First-principles data

compound  space group  functional  result
AlNaP2S6  No. 43  r2SCAN meta-GGA  largest phonon frequency in the Brillouin zone 621 1/cm; first moment of the normalized phonon density of states 274 1/cm; Debye temperature ΘD based on the mean phonon frequency ⟨ω⟩ 525 K; largest gap in the phonon spectrum 84 1/cm; ZPE 50.9 meV per atom; cv at 298 K 0.690 J g⁻¹ K⁻¹
PtK2H4  No. 136  r2SCAN meta-GGA  largest phonon frequency in the Brillouin zone 2083 1/cm; first moment of the normalized phonon density of states 666 1/cm; Debye temperature ΘD based on the mean phonon frequency ⟨ω⟩ 1278 K; largest gap in the phonon spectrum 767 1/cm; ZPE 123.9 meV per atom; cv at 298 K 0.372 J g⁻¹ K⁻¹
Ga2ZnTe3S  No. 1  r2SCAN+rVV10  largest phonon frequency in the Brillouin zone 340 1/cm; frequency of the highest longitudinal optical (LO) mode at the Γ point 340 1/cm; first moment of the normalized phonon density of states 151 1/cm; Debye temperature ΘD based on the mean phonon frequency ⟨ω⟩ 289 K; largest gap in the phonon spectrum 49 1/cm; ZPE 28.0 meV per atom
Sm(SO4)(OH)  P21/c  r2SCAN meta-GGA  largest phonon frequency in the Brillouin zone 3684 1/cm; first moment of the normalized phonon density of states 624 1/cm; Debye temperature ΘD based on the mean phonon frequency ⟨ω⟩ 1197 K; largest gap in the phonon spectrum 2412 1/cm; ZPE 116.0 meV per atom; cv at 298 K 0.472 J g⁻¹ K⁻¹